{"formula": "monoclinic TlSrO2Br", "sg": "#11", "xc": "LAK", "remark": "doubtful", "hole mass (harmonic mean over directions) [m_e]": 3.245}
{"formula": "Tl5InS4", "sg": "C2/m", "case": "sheet, 1 layer", "xc": "rev-vdW-DF2", "electron affinity [eV]": 3.98}
{"formula": "Ca2IrCuN", "sg": "P4/mmm", "case": "neutral Ca vacancy, 30-atom cell", "xc": "DFT-HSE06", "density of states within about 0.4 eV of the Fermi level [states/eV per atom]": 0.309}
{"formula": "rhombohedral CaBaSbBr", "sg": "#166", "case": "neutral interstitial Sb (Sb(i)), 32-atom simulation cell, with respect to the elemental phases", "xc": "DFT-PBEsol", "formation energy [eV]": 0.81}
{"formula": "MgPt4Ni3Pd", "sg": "Fmm2", "xc": "DFT-PBEsol", "formation energy [eV/atom]": -0.19}
{"formula": "hexagonal Cu-In compound Cu3In", "sg": "#194", "case": "Hg-for-In substitution (Hg(In)), 1-in-6 replacement", "xc": "DFT (LDA)", "remark": "doubtful: it includes the strain energy of another functional's geometry", "substitution energy [eV]": 0.37}
{"formula": "monoclinic Si4GeCSn2", "sg": "#6", "xc": "DFT (LDA)", "remark": "doubtful: it includes the strain energy of another functional's geometry", "energy of mixing from Si2GeSn and Si2CSn in the P2/m structure [meV/atom]": 76.87}
{"formula": "beta-hafnium molybdate", "xc": "DFT-HSE06", "theoretical widest gap near the Fermi level [eV]": 4.484, "theoretical gap between filled and empty levels [eV]": 4.484}